Calculated properties

Q: What does r²SCAN+rVV10 give for Sc2TiN3 (space group P-3m1)?
A: The bulk modulus is 244 GPa.

Task: estimate the r²SCAN+U result for Ba3HoCr4P8O32 (space group #5).
Answer: bulk modulus 71 GPa

Task: estimate the DFT-r2SCAN result for Tm2SrS4 (space group #62).
Answer: bulk modulus 69 GPa

Q: What does DFT-r2SCAN give for CuInMo2O8 (space group C2/c)?
A: The bulk modulus is 134 GPa.